Relaxed structures from a DFT study of SiCl2N(CH3)2 adsorbed on Si-terminated Mo5Si3(110)

They can include metastable forms and reference structures, such as a clean host or a free molecule. Learned potentials proposed many of the starting structures, and made any amorphous part.

A slab (C2Cl2H6Mo30NSi25), relaxed in rev-vdW-DF2 with the first 21 atoms held:
66
Lattice="10.0396 0 0 -0.743 10.012 0 0 0 25" pbc="T T F"
Si 9.141 0.834 6
Si 7.344 2.503 6
Si 5.547 4.172 6
Si 3.75 5.84 6
Si 1.953 7.509 6
Si 0.156 9.178 6
Mo 6.842 0.161 7.01
Mo 1.4 1.508 7.01
Mo 3.248 3.498 7.01
Mo 7.846 4.845 7.01
Mo -0.346 6.835 7.01
Mo 4.251 8.183 7.01
Si 4.121 0.834 7.129
Si 0.527 4.172 7.129
Si 6.973 7.509 7.129
Mo 8.93 2.409 8.058
Mo 5.758 2.597 8.058
Mo 5.335 5.746 8.058
Mo 2.164 5.935 8.058
Mo 1.741 9.083 8.058
Mo 8.61 9.272 8.058
Mo 5.009 0.019 9.424
Si 0.772 0.834 9.383
Si 7.474 0.832 9.379
Mo 3.24 1.658 9.426
Mo 1.411 3.357 9.421
Si 3.869 4.177 9.38
Si 7.235 4.185 9.386
Si 0.263 7.494 9.429
Si 3.623 7.509 9.38
Mo 6.094 8.33 9.417
Mo -0.357 4.999 9.452
Mo 7.863 6.69 9.457
Mo 8.939 2.437 10.725
Mo 5.757 2.601 10.706
Mo 5.361 5.764 10.719
Mo 1.753 9.096 10.699
Mo 8.618 9.231 10.748
Mo 2.124 5.944 10.751
Mo 6.849 0.154 11.731
Mo 1.427 1.56 11.727
Mo 3.237 3.497 11.736
Mo 4.307 8.216 11.72
Si 4.13 0.841 11.83
Si 0.53 4.17 11.804
Si 6.976 7.521 11.815
Mo 7.819 4.836 11.881
Mo -0.309 6.844 12.059
Si 9.16 0.851 12.731
Si 3.773 5.86 12.714
Si 2.051 7.589 12.748
Si 0.213 9.262 12.737
Si 7.338 2.465 12.751
Si 5.509 4.156 12.753
Si 8.016 5.508 14.246
H 0.658 4.601 14.406
N -0.46 6.433 14.464
H 1.599 6.055 14.837
C 0.627 5.549 14.961
H 8.792 8.334 15.048
Cl 6.555 6.802 15.072
C -0.502 7.602 15.379
H 0.491 8.078 15.403
Cl 8.055 4.02 15.768
H 0.473 5.327 16.029
H 9.28 7.271 16.4

A slab (C2Cl2H6Mo30NSi25), relaxed in rev-vdW-DF2 with the first 21 atoms held:
66
Lattice="10.0396 0 0 -0.743 10.012 0 0 0 25" pbc="T T F"
Si 9.141 0.834 6
Si 7.344 2.503 6
Si 5.547 4.172 6
Si 3.75 5.84 6
Si 1.953 7.509 6
Si 0.156 9.178 6
Mo 6.842 0.161 7.01
Mo 1.4 1.508 7.01
Mo 3.248 3.498 7.01
Mo 7.846 4.845 7.01
Mo -0.346 6.835 7.01
Mo 4.251 8.183 7.01
Si 4.121 0.834 7.129
Si 0.527 4.172 7.129
Si 6.973 7.509 7.129
Mo 8.93 2.409 8.058
Mo 5.758 2.597 8.058
Mo 5.335 5.746 8.058
Mo 2.164 5.935 8.058
Mo 1.741 9.083 8.058
Mo 8.61 9.272 8.058
Mo 5 0.011 9.426
Si 0.765 0.843 9.383
Si 7.473 0.822 9.378
Mo 3.238 1.655 9.435
Mo 1.411 3.352 9.425
Si 3.871 4.172 9.387
Si 7.21 4.18 9.382
Mo -0.356 4.989 9.426
Mo 7.846 6.686 9.432
Si 0.282 7.502 9.381
Si 3.618 7.503 9.387
Mo 6.087 8.321 9.426
Mo 8.948 2.417 10.727
Mo 5.74 2.566 10.706
Mo 1.742 9.123 10.714
Mo 8.588 9.25 10.731
Mo 5.328 5.76 10.773
Mo 2.141 5.912 10.755
Mo 6.814 0.132 11.735
Mo 7.882 4.853 11.731
Mo -0.375 6.819 11.731
Mo 4.261 8.208 11.744
Si 4.124 0.825 11.83
Mo 1.392 1.498 11.759
Mo 3.253 3.479 11.847
Si 0.529 4.167 11.807
Si 6.964 7.504 11.843
Si 7.342 2.478 12.735
Si 5.595 4.119 12.697
Si 1.945 7.573 12.686
Si 9.13 0.825 12.763
Si 3.7 5.87 12.837
Si 0.135 9.179 12.77
Si 3.07 3.533 14.311
N 3.484 5.399 14.759
H 1.432 5.977 14.944
H 5.582 5.119 15.082
Cl 1.231 3.239 15.321
C 4.736 5.658 15.528
C 2.388 6.122 15.46
H 4.949 6.739 15.507
H 2.627 7.197 15.497
Cl 4.358 2.457 15.587
H 2.299 5.73 16.484
H 4.607 5.319 16.566

A slab (C2Cl2H6Mo30NSi25), relaxed in rev-vdW-DF2 with the first 21 atoms held:
66
Lattice="10.0396 0 0 -0.743 10.012 0 0 0 25" pbc="T T F"
Si 9.141 0.834 6
Si 7.344 2.503 6
Si 5.547 4.172 6
Si 3.75 5.84 6
Si 1.953 7.509 6
Si 0.156 9.178 6
Mo 6.842 0.161 7.01
Mo 1.4 1.508 7.01
Mo 3.248 3.498 7.01
Mo 7.846 4.845 7.01
Mo -0.346 6.835 7.01
Mo 4.251 8.183 7.01
Si 4.121 0.834 7.129
Si 0.527 4.172 7.129
Si 6.973 7.509 7.129
Mo 8.93 2.409 8.058
Mo 5.758 2.597 8.058
Mo 5.335 5.746 8.058
Mo 2.164 5.935 8.058
Mo 1.741 9.083 8.058
Mo 8.61 9.272 8.058
Si 0.779 0.829 9.381
Si 7.453 0.821 9.386
Mo 3.237 1.648 9.42
Mo 1.408 3.348 9.426
Si 3.876 4.172 9.383
Si 7.214 4.173 9.379
Mo -0.361 4.987 9.424
Mo 7.851 6.688 9.417
Si 0.283 7.509 9.38
Si 3.642 7.524 9.429
Mo 5.005 0.006 9.452
Mo 6.082 8.329 9.457
Mo 8.93 2.404 10.707
Mo 5.748 2.569 10.725
Mo 5.327 5.787 10.748
Mo 2.153 5.922 10.7
Mo 8.584 9.254 10.719
Mo 1.782 9.075 10.752
Mo 1.411 1.509 11.736
Mo 3.222 3.446 11.727
Mo 7.839 4.853 11.731
Mo -0.402 6.802 11.719
Si 4.119 0.836 11.805
Si 0.518 4.165 11.83
Si 6.969 7.498 11.815
Mo 6.869 0.17 11.882
Mo 4.214 8.174 12.06
Si 5.529 4.155 12.731
Si 3.693 5.755 12.737
Si 1.854 7.429 12.749
Si 0.132 9.158 12.714
Si 9.179 0.849 12.753
Si 7.349 2.541 12.751
Si 5.931 9.508 14.247
H 3.991 0.409 14.398
N 4.364 8.587 14.463
H 2.306 8.971 14.835
C 3.279 9.475 14.957
H 5.144 6.684 15.051
Cl 7.389 8.207 15.069
H 3.407 6.947 15.402
C 4.402 7.419 15.38
Cl 6.642 0.981 15.771
H 3.433 9.701 16.024
H 4.658 7.751 16.4

A slab (C2Cl2H6Mo30NSi25), relaxed in rev-vdW-DF2 with the first 21 atoms held:
66
Lattice="10.0396 0 0 -0.743 10.012 0 0 0 25" pbc="T T F"
Si 9.141 0.834 6
Si 7.344 2.503 6
Si 5.547 4.172 6
Si 3.75 5.84 6
Si 1.953 7.509 6
Si 0.156 9.178 6
Mo 6.842 0.161 7.01
Mo 1.4 1.508 7.01
Mo 3.248 3.498 7.01
Mo 7.846 4.845 7.01
Mo -0.346 6.835 7.01
Mo 4.251 8.183 7.01
Si 4.121 0.834 7.129
Si 0.527 4.172 7.129
Si 6.973 7.509 7.129
Mo 8.93 2.409 8.058
Mo 5.758 2.597 8.058
Mo 5.335 5.746 8.058
Mo 2.164 5.935 8.058
Mo 1.741 9.083 8.058
Mo 8.61 9.272 8.058
Mo 5.009 0.019 9.424
Si 0.772 0.835 9.382
Si 7.474 0.832 9.379
Mo 3.24 1.658 9.426
Mo 1.411 3.358 9.421
Si 3.869 4.177 9.381
Si 7.235 4.185 9.385
Si 0.263 7.494 9.429
Si 3.623 7.509 9.38
Mo 6.094 8.33 9.418
Mo -0.356 5 9.453
Mo 7.863 6.69 9.458
Mo 8.939 2.437 10.724
Mo 5.757 2.601 10.706
Mo 5.361 5.763 10.719
Mo 1.753 9.097 10.698
Mo 8.618 9.232 10.748
Mo 2.123 5.944 10.752
Mo 6.849 0.154 11.732
Mo 1.426 1.561 11.728
Mo 3.237 3.498 11.737
Mo 4.307 8.216 11.72
Si 4.13 0.842 11.83
Si 0.529 4.17 11.806
Si 6.975 7.521 11.816
Mo 7.819 4.836 11.881
Mo -0.311 6.846 12.059
Si 9.159 0.852 12.731
Si 7.337 2.465 12.75
Si 3.772 5.86 12.714
Si 2.05 7.59 12.747
Si 0.214 9.264 12.736
Si 5.509 4.155 12.752
Si 8.019 5.5 14.247
H 0.681 4.631 14.415
N -0.467 6.444 14.464
H 1.593 6.099 14.855
C 0.629 5.577 14.97
H 8.758 8.338 15.032
Cl 6.543 6.771 15.083
C -0.529 7.618 15.371
H 0.458 8.107 15.396
Cl 8.082 4.004 15.759
H 0.47 5.351 16.036
H 9.253 7.29 16.393

A slab (C2Cl2H6Mo30NSi25), relaxed in rev-vdW-DF2 with the first 21 atoms held:
66
Lattice="10.0396 0 0 -0.743 10.012 0 0 0 25" pbc="T T F"
Si 9.141 0.834 6
Si 7.344 2.503 6
Si 5.547 4.172 6
Si 3.75 5.84 6
Si 1.953 7.509 6
Si 0.156 9.178 6
Mo 6.842 0.161 7.01
Mo 1.4 1.508 7.01
Mo 3.248 3.498 7.01
Mo 7.846 4.845 7.01
Mo -0.346 6.835 7.01
Mo 4.251 8.183 7.01
Si 4.121 0.834 7.129
Si 0.527 4.172 7.129
Si 6.973 7.509 7.129
Mo 8.93 2.409 8.058
Mo 5.758 2.597 8.058
Mo 5.335 5.746 8.058
Mo 2.164 5.935 8.058
Mo 1.741 9.083 8.058
Mo 8.61 9.272 8.058
Si 0.782 0.825 9.378
Si 7.454 0.821 9.383
Mo 3.238 1.649 9.424
Mo 1.406 3.347 9.424
Si 3.873 4.173 9.375
Si 7.214 4.175 9.379
Mo -0.36 4.988 9.425
Mo 7.851 6.688 9.423
Si 0.279 7.514 9.378
Si 3.635 7.522 9.41
Mo 6.082 8.328 9.447
Mo 5.004 0.007 9.453
Mo 8.929 2.409 10.709
Mo 5.749 2.574 10.725
Mo 5.322 5.781 10.744
Mo 2.147 5.918 10.698
Mo 1.784 9.073 10.75
Mo 8.58 9.263 10.723
Mo 1.405 1.501 11.729
Mo 3.226 3.448 11.714
Mo 7.843 4.862 11.732
Mo -0.388 6.808 11.717
Si 4.118 0.834 11.822
Si 0.521 4.162 11.834
Si 6.969 7.51 11.809
Mo 6.857 0.197 11.867
Mo 4.229 8.142 11.94
Si 5.53 4.166 12.724
Si 0.148 9.16 12.724
Si 9.18 0.842 12.767
Si 7.37 2.557 12.759
Si 3.672 5.741 12.755
Si 1.873 7.43 12.767
Si 6.526 0.078 14.327
H 7.622 8.036 14.533
Cl 4.537 8.244 14.556
Cl 5.229 1.44 15.292
C 7.768 8.578 15.48
N 7.09 9.868 15.452
H 8.855 8.717 15.624
H 7.389 7.937 16.299
H 7.608 1.636 16.567
C 8.066 0.644 16.655
H 9.152 0.773 16.802
H 7.655 0.15 17.556
